Computed values

Q: What does r2SCAN meta-GGA give for an interstitial Pd atom in zinc blende SZn (lowest-energy state along the hop path) (remark: not checked against measurements)?
A: The isotropic principal value of the elastic dipole (positive if it expands the crystal) (charge 0) is 5.3 eV.

Q: What does HSE06 hybrid DFT give for Al on Si's site next to B on C's site in 3C-SiC (F-43m) (3C polytype, charge -1, spin 1/2, about C3v symmetry, nucleus: C with 3 Si at 1.85 to 1.86 Å and 1 Al at 1.96 Å, 3.29 Å from the atom with the most spin, mean of 3 alike)?
A: The isotropic ¹³C hyperfine coupling a is 12.1 MHz, the axial ¹³C hyperfine coupling b (A∥ = a + 2b) is 4.00 MHz, the net spin on the atom (in its Voronoi cell) is 0.036 electrons, the net s spin on the atom (in its PAW sphere) is 0.002 electrons and the net p spin on the atom (in its PAW sphere) is 0.020 electrons.

Q: What does r2SCAN meta-GGA give for a Ga atom (bonded to 5 O; to 4 O without the defect; 3.15 Å from the defect) at an O vacancy holding one H (charge -1; as H on metal; the missing O was bonded to 1 In and 3 Ga; nearest metals Ga at 1.8 Å, Ga at 2.0 Å, In at 2.5 Å, Ga at 2.5 Å and Ga at 3.1 Å) in amorphous multicomponent oxide with In, Ga and Zn cations in a mole ratio of 1:4:1 (remark: such values missed their lab check; a learned potential made the glass; metals trap two of the electrons, and in HSE06 such forms are almost never as stable as charge +1)?
A: The quadrupole coupling C_Q of ⁷¹Ga is 11.9 MHz and the field-gradient asymmetry η is 0.64.

Task: estimate the DFT-LDA result for polar orthorhombic (Pca21) Hf0.5Zr0.5O2 with Y on 9.38% of the cation sites and V on 9.38% of the cation sites (stress-free, one Hf13Zr13Y3V3O64 SQS, homogeneous ferroelectric reversal, oxygen shifting across the cation planes via the Pbcm phase) (remark: the same calculation in r2SCAN+rVV10 missed its lab check; the polar phase is strongly distorted; real films switch at far lower fields).
Answer: intrinsic coercive field from the path's steepest slope (forward) 11.3 MV/cm and intrinsic coercive field from the path's steepest slope (backward) 9.3 MV/cm